Calculated properties

| compound | case | method | position of the reacted slab's lowest empty electronic state relative to E_vac after release of any product gas [eV] |
|---|---|---|---|
| α-cristobalite SiO2(101) with a single-silanol surface concentration of 4.9 × 10¹⁴ cm⁻² | reaction O-GaEt2* + N2O → O-GaEt(OEt)* + N2 (oxidant's insertion; following O-H* + GaEt3 → O-GaEt2* + C2H6; the grafted Ga is bonded to one O and one OH of the surface), 1.63 nm² cell | HSE06-D3(BJ)//r2SCAN+rVV10 | -1.14 |